Calculated properties

## Pd7Ge [Fm-3m], neutral Ge vacancy defect (v_Ge), 32-atom cell, Pd-rich growth conditions
vdW-DF2 results
energy of formation: 0.81 eV

## In7Sn2 [P-31m], neutral In vacancy defect (v_In) (next to 6 In and 6 Sn), 27-atom cell, In-rich growth conditions
hybrid DFT (HSE06) results
remark: doubtful: it includes the strain energy of another functional's geometry
energy of formation: 0.15 eV